RPBE//r2SCAN+rVV10 gives the reaction MoO2Cl2 → MoO2Cl* + Cl* (dissociative adsorption) on 0.25 ML O(hcp)/Ru(0001) in the (2×2) phase (lateral cell area of 1.01 nm²) (remark: not checked against measurements) a reaction energy relative to the separated reactants of -0.05 eV and an energy change from the separated reactants to the product, at the best site located of -0.41 eV.

HSE06-D3(BJ)//r2SCAN+rVV10 gives the reaction Mo(C6H6)2 → Mo(C6H6)* + C6H6 on amorphous HfO₂ surface bearing 6.7 OH groups per nm² (slab cell with a surface area of 1.19 nm²) (remark: not checked against measurements; a structure isn't fully relaxed; one patch of a glass that a learned potential made) a ΔEr for forming the adsorbed products from the non-interacting reactants of 0.02 eV.

RPBE//rev-vdW-DF2 predicts that bond scission in adsorbed CH₃NH₂ yielding CH₂NH₂* + H* on the Si/Ti-terminated (131) plane of the C54 polymorph of TiSi₂ (Miller indices for a < b < c) (remark: not checked against measurements) has a reaction energy for separately adsorbed reactants and products of 0.62 eV.

r2SCAN+rVV10//rev-vdW-DF2 gives MoO₂Cl₂(ads) → MoO₂Cl(ads) + Cl(ads) on the Mo(111) surface (remark: this method puts whole depositions too far uphill) a reaction energy for separately adsorbed reactants and products of -0.72 eV.

RPBE//rev-vdW-DF2 predicts that O* + HCl* → Cl* + OH* on Rh(111) (remark: not checked against measurements) has a reaction energy for separately adsorbed reactants and products of -0.99 eV.

RPBE//rev-vdW-DF2 predicts that the reaction RuO4* → RuO3* + O* on Al-terminated RuAl(100) (remark: this method puts whole depositions too far uphill; the surface itself rearranges) has a reaction energy for separately adsorbed reactants and products of -0.36 eV.

r2SCAN+rVV10//rev-vdW-DF2 gives CH₃CH₂CH₂CH₂(a) → CH₃CH₂CH₂CH(a) + H(a) on the Al-terminated (110) face of Al₃Ti (remark: not checked against measurements) a reaction energy for separately adsorbed reactants and products of 0.21 eV.

rev-vdW-DF2 gives the elementary step Co(CO)₂(NO)* → Co(CO)₂* + NO* on CoAl(110) with mixed Al/Co termination (remark: this method puts whole depositions too far uphill) a reaction energy for separately adsorbed reactants and products of -0.12 eV.

RPBE//rev-vdW-DF2 predicts that the reaction H2O* + I* → HI* + OH* on Ni(111) (remark: not checked against measurements) has a reaction energy for separately adsorbed reactants and products of 1.72 eV.

rev-vdW-DF2//r2SCAN+rVV10 gives the reaction MoF6 → MoF5* + F* at a full inhibitor layer of acetic acid (bound by AcOH + OH* → C2H3O2* + H2O; 3.4 per nm²) on amorphous SiO₂ surface bearing 4.1 OH groups per nm² (slab cell with a surface area of 1.45 nm²) (remark: not checked against measurements; one patch of a glass that a learned potential made; the slab has a lower form) a ΔEr for forming the adsorbed products from the non-interacting reactants of 0.04 eV.

r2SCAN+rVV10//rev-vdW-DF2 predicts that loss of one O atom from adsorbed MoOI₄ to the surface, forming MoI₄* and O*, on Si-terminated MoSi₂(112) in the tetragonal phase (remark: this method puts whole depositions too far uphill; the surface itself rearranges) has a reaction energy for separately adsorbed reactants and products of -0.15 eV.

r2SCAN on r2SCAN+rVV10 geometries predicts that the reaction Si-O + NH3 → Si-NH2 + H-O of one molecule with one Si-O bond in H-free amorphous silicon oxycarbide with 9 at.% C (Si₄₂C₁₀O₆₄ model) (mean value for 3 representative bonds) (remark: the same calculation in r2SCAN+rVV10 missed its lab check on reaction energies; the glass is a bond-switching model; at some sites the attacked bond doesn't fully break) has an E(product) − E(empty glass) − E(free molecule) of 1.14 eV.